SrPbSn2O6 (Pmm2) by GGA-PBE (remark: doubtful) => calculated direct gap Eg,dir 1.853 eV
rutile-type calcium bromide by HSE06@PBE => calculated direct gap Eg,dir 5.688 eV